Simulation summary

Ag9Zn2Al [No. 123]; DFT-r2SCAN; volume-normalised absorption cross-section of a small spherical particle in water over 400–700 nm 27 μm²/μm³; volume-normalised absorption cross-section of a small spherical particle in water over 700–1350 nm 0.94 μm²/μm³
Ca2Mg2Al15 [No. 166]; DFT-r2SCAN; L* 92; a* coordinate in CIELAB color space 0.00; CIELAB yellow-blue coordinate b* -1; chroma C* 1
TiIr6Al5 [No. 71]; DFT-r2SCAN; ⟨ε2^inter⟩ (800–2500 nm) 23
ordered ZnTe0.5S0.5 [No. 8]; DFT-HSE06; computed VBM–CBM gap 2.1 eV [expt.: ZnTe0.5S0.5 (alloy): band gap = 2.36 eV]
Y2Ni3CuAs4 [P-4m2]; DFT-r2SCAN; ⟨ε2^inter⟩ (800–2500 nm) 31
NiPd2Pt3 [No. 15]; DFT-HSE06; computed VBM–CBM gap 0.0 eV
HgCdRe2O8 [No. 12]; r²SCAN+rVV10; conduction-band effective mass at 5° from the c axis 2.3 m_e; electron mass parallel to the b-axis 3.5 m_e; conduction-band effective mass 5° off the bc-plane normal 4.8 m_e
Pd2AuZn9 [No. 123]; DFT-r2SCAN; imaginary part of the interband dielectric function at 3 eV 8.4; imaginary part of the interband dielectric function at 5 eV 6.0
Rb2Zr(PO4)2 [No. 147]; DFT-r2SCAN; electron density-of-states effective mass 4.3 m_e; CB effective density of states at 300 K 2.2e+20 cm⁻³; energy distance from the lowest conduction band to the next 0.06 eV; hole mass 14 m_e; density of states effective mass of holes 20 m_e; effective DOS Nv (T = 300 K) 2.2e+21 cm⁻³
Ti2Ir3Zn2 [No. 12]; DFT-r2SCAN; L* 77; a* coordinate in CIELAB color space 1; CIELAB yellow-blue coordinate b* -1; chroma C* 2
SrY2Si3O10 [No. 11]; DFT-r2SCAN; Y 4d electron count per atom (filled states) 1.1; occupied Y 4d band center relative to the valence band maximum -2.83 eV; Si 3p electron count per atom (filled states) 0.9; occupied Si 3p band center relative to the valence band maximum -4.02 eV; O 2p electron count per atom (filled states) 5.1; occupied O 2p band center relative to the valence band maximum -2.34 eV
ScIrCuIn [F-43m]; DFT-r2SCAN; unscreened free-electron (Drude) plasma energy 5.56 eV; lowest plasmon energy ħω_pl 13.16 eV; −ε1/ε2 at 633 nm 0.01; total solar absorptance of an opaque surface 42 %; VLT (10 nm film) 35 %; ⟨ε2^inter⟩ (800–2500 nm) 23